PET-MAD-S 1.6 (machine-learned potential) run on WMo₄As₄P (Cm), (001) in-plane biaxial strain of +0.8% finished: strain-induced change in total energy = 2.435 meV atom⁻¹, average of the two in-plane principal stresses (tension taken as positive) = 3.082 GPa
PBE run on LaPtSb (P-6m2) (remark: without LO-TO splitting) finished: highest Γ-point phonon frequency = 179 cm⁻¹